{"compound": "α-alumina", "system": "C at the O position (C(O)), spin-polarized, total moment 1 μB at charge state +1 and 2 μB at charge state 0", "method": "DD-r²SCAN", "remark": "one charge is never the lowest (negative U); a lower electronic state was found; such values missed their lab check", "lattice relaxation energy in charge state +1, starting from the relaxed structure of charge state 0 [eV]": 1.88, "lattice relaxation energy in charge state 0, starting from the relaxed structure of charge state +1 [eV]": 5.40}
{"compound": "ZB gallium arsenide", "system": "Si-vacancy pair (Si(As)–V(Ga)), spin-polarized, total moment 0 μB at charge state 0 and 1 μB at charge state -1", "method": "HSE", "remark": "it has rearranged away from the named sites; the same atoms are lower as another defect; one charge is never the lowest (negative U); from an extrapolated curve; such values missed their lab check", "lattice relaxation energy in charge state 0, starting from the relaxed structure of charge state -1 [eV]": 0.73}
{"compound": "bixbyite indium oxide", "space_group": "Ia-3", "system": "Sn-vacancy pair (Sn(In)–V(O)), In site with 6 O ligands, mean bond length 2.19 Å, net spin moment 1 μB when the charge is +2 and 0 μB when it is +1", "method": "r²SCAN", "remark": "one charge is never the lowest (negative U); the pair isn't bound at some charges; from an extrapolated curve; such values missed their lab check", "lattice relaxation energy in charge state +1, starting from the relaxed structure of charge state +2 [eV]": 0.49, "Huang–Rhys factor in charge state +1, starting from the geometry of charge state +2": 18}
{"compound": "baddeleyite-type hafnium oxide", "system": "vacancy-H pair (V(O)–H(i)), on O bonded to 3 Hf at 2.08 Å on average, magnetization 1 μB per cell at charge +2 and 0 μB per cell at charge +1, not the lowest-energy form at charge +2", "method": "DD-r²SCAN", "remark": "one charge is never the lowest (negative U); the pair isn't bound at some charges; such values missed their lab check", "lattice relaxation energy in charge state +2, starting from the relaxed structure of charge state +1 [eV]": 0.71, "Huang–Rhys factor in charge state +2, starting from the geometry of charge state +1": 20, "effective phonon energy ħΩ in charge state +2, along the +2/+1 configuration coordinate [meV]": 26, "lattice relaxation energy in charge state +1, starting from the relaxed structure of charge state +2 [eV]": 1.33, "Huang–Rhys factor in charge state +1, starting from the geometry of charge state +2": 40, "effective phonon energy ħΩ in charge state +1, along the +2/+1 configuration coordinate [meV]": 29}